rev-vdW-DF2 run on Sn2TiSe3Te3 (P3m1, #156) finished: mean atomic volume = 27.3 Å³/atom
rev-vdW-DF2 run on Ti3SSe3Te2 (P3m1) finished: mean atomic volume = 22.8 Å³/atom
WC run on PuAl2 (Fd-3m, #227) (remark: not the ground state) finished: magnetic moment = 1.83 Bohr magnetons per atom
MS1 run on CrIr2 (I4/mmm, #139), on the lattice of CrPt2 finished: density of states N(E) averaged over approximately E_F ± 0.4 eV = 0.880 states/eV per atom, largest local spin magnetic moment μ_spin = 2.137 μ_B
HSE06 run on CrBiS4, sheet finished: magnetic moment = 0.42 Bohr magnetons per atom
r²SCAN run on Mn3Ir (P63/mmc), at 2 GPa finished: mean atomic volume = 11.3 Å³/atom
r²SCAN run on CrPd2 (P2_1/m, #11), -1.2% biaxial strain in the (001) plane finished: density of states N(E) averaged over approximately E_F ± 0.4 eV = 0.955 states/eV per atom, largest local spin magnetic moment μ_spin = 3.373 μ_B
optB88-vdW run on Li4NCl (R-3m, #166), +3% biaxial strain in the (10-10) plane finished: strain-induced change in total energy = 6.155 meV per atom, direction-averaged in-plane stress σ_ip (positive for tension) = 2.495 GPa
HSE12s run on tetragonal Nb5Ge3, -0.5% biaxial strain in the (100) plane finished: calculated E_gap = 0.00 eV; vs measured: unstrained Nb5Ge3 (I4/mcm): band gap = 0 eV (a metal, no gap)
r²SCAN run on ordered W0.5Mo0.5ReTe4 (Imm2, #44) (remark: doubtful: the average over energy may be far from the value at the Fermi level itself, and can even change the other way) finished: density of states N(E) averaged over approximately E_F ± 0.4 eV = 0.529 states/eV per atom
r2SCAN+D3(BJ) run on AsSe2 (C2/m, #12), at 2 GPa finished: a = 14.71 Å, unit-cell edge length b = 3.808 Å, c-axis length = 5.538 Å, crystal density = 5.432 g/cc, average nearest-neighbor distance = 2.373 Å, distance from selenium to the closest atom in its first coordination shell = 2.371 Å
r²SCAN run on Ga (R-3m) finished: a = 6.998 Å, c-axis length = 18.37 Å, crystal density = 5.349 g/cc, average nearest-neighbor distance = 2.518 Å, distance from gallium to the closest atom in its first coordination shell = 2.408 Å, longest Ga bond length in the first coordination shell = 2.688 Å; vs measured: Ga (Cmce): density = 5.9 g/cm³ (298 K, rounded value)